First-principles data

Task: estimate the GGA-PBEsol result for wurtzite AlN alloyed with In and Y at 12.5% and 12.5% of the cation sites, respectively (stress-free, single Al36In6Y6N48 special quasirandom structure, lowest-barrier path found without constraints for polarization reversal in 48 formula units) (remark: not checked against measurements).
Answer: polarization reversal barrier 76.9 meV per formula unit

Task: estimate the HSE06 at r2SCAN's lattice result for As on N's site next to P on N's site in wurtzite GaN (space group P63mc) (charge 0, C1 symmetry, local vibrational mode: the 3rd highest of 3, mainly a stretch of Ga-P, in a phonon gap) (remark: its lab check passed, but had no case like this).
Answer: harm. freq. 474 cm-1